Compound	Symmetry	Method	Result
Be1 I2 O6	C2/c, monoclinic	r2SCAN+rVV10	electron density of states mass 3.9 m_e; effective density of conduction states at 300 K 2e+20 per cm³; distance to the next conduction band 0.00 eV; hole mass 3.0 m_e; hole density of states mass 4.3 m_e; effective density of valence states at 300 K 2.3e+20 per cm³
F2 Mg1 Mn2 O8 P2	P1, triclinic	r2SCAN+U	volume 11.5 Å³/atom
B2 In1 Pt7	C222, orthorhombic	DFT-r2SCAN	calculated band gap 0.00 eV
cubic Ti₃Sb	-	DFT-r2SCAN	interband ε2 (3 eV) 11; interband ε2 (5 eV) 7.2
As1 Ni2 O6 Zn1	P1, triclinic	r2SCAN+U	mean Bader basin volume (Zn) 8.9 Å³; mean Bader basin volume (Ni) 8.1 Å³; mean Bader basin volume (As) 6.1 Å³; mean Bader basin volume (O) 10.9 Å³
Ba1 N3 V1	P2₁/m, monoclinic	DFT-r2SCAN	field gradient Vzz (Ba) 2.16 ×10²¹ V/m²; field gradient's asymmetry (Ba) 0.42; quadrupole coupling size (Ba) 12.3 MHz; highest NQR line (Ba) 6.33 MHz; field gradient Vzz (V) -0.90 ×10²¹ V/m²; field gradient's asymmetry (V) 0.54
Ag1 Ni1 Sn6	R-3, rhombohedral	DFT-r2SCAN	width of hyperbolic range 0.00 eV; mean interband ε2 from 800 to 2500 nm 83
Cu2 Ga2 Hf2 Ni1 Pd1	P-4m2, tetragonal	DFT-r2SCAN	unscreened plasma energy of free electrons 3.79 eV; least unscreened plasma energy over polarisations 3.65 eV; lowest plasmon 14.28 eV; sunlight absorbed by an opaque piece 48 %; daylight through a 10 nm film 30 %; width of hyperbolic range 0.00 eV
Mn2ZrWO8	Cmmm	r2SCAN+U shifted to the HSE06 gap	refractive index at long wavelengths 2.26; electronic permittivity 5.10; refractive index at 589 nm 2.35; birefringence at long wavelengths 0.313; birefringence at 589 nm 0.343; onset of direct absorption at 1 per μm 2.93 eV
Au1 Ba1 Sn2 Zn1	I-4m2, tetragonal	DFT-r2SCAN	reflectance (450 nm) 57 %; reflectance (550 nm) 58 %; reflectance (633 nm) 52 %; reflectance (650 nm) 51 %
Cu3 La1 Ni2	P6/mmm, hexagonal	DFT-r2SCAN	reflectance (450 nm) 57 %; reflectance (550 nm) 61 %; reflectance (633 nm) 61 %; reflectance (650 nm) 62 %
Cs3Sr2UO6	C2/m	r2SCAN+U	other spins edge below the valence band top 1.36 eV; other spins edge above the conduction band bottom 0.01 eV